## BaBi2O6 (10-11) surface (P-31m, #162), thickness t = 7.4 Å
r2SCAN results
theoretical E_g: 1.70 eV
experiment: bulk BaBi2O6 (P-31m): optical gap = 2.6 eV (diffuse reflectance)

## NbPo2H (R3m, #160)
MS-B86bl results
theoretical E_g: 0.50 eV

## Nb2CSSe (P3m1, #156), sheet, 2-layer
LDA results
theoretical E_g: 0.00 eV

## TiMnCoGe (F-43m, #216)
HSE06 results
theoretical E_g: 1.22 eV